Simulation summary

compound	system	functional	remark	log10(k_f/s⁻¹) at 100 °C starting from the adsorbed pre-reaction complex	log10(k_f/s⁻¹) at 200 °C starting from the adsorbed pre-reaction complex	log10(k_f/s⁻¹) at 300 °C starting from the adsorbed pre-reaction complex	log10(k_f/s⁻¹) at 400 °C starting from the adsorbed pre-reaction complex
α-cristobalite SiO2(101) with a single-silanol density of 4.9 nm⁻²	reaction La-O-H* + LaCp3 → La-O-La(C5H5)2* + CpH (next cycle's ligand exchange; following O-H* + LaCp3 → O-La(C5H5)2* + CpH and then O-La(C5H5)2* + H2O → O-La(C5H5)(OH)* + CpH and then O-La(C5H5)(OH)* + H2O → O-La(OH)2* + CpH; the grafted La is bonded to two O and two OH of the surface), 1.63 nm² cell	transition-state theory on r2SCAN+rVV10	this method missed its lab check on barriers; a higher saddle may lie on the way; the reference surface relaxed to a lower form; the starting fragment isn't quite the equation's	2.2	4.5	6.0	7.0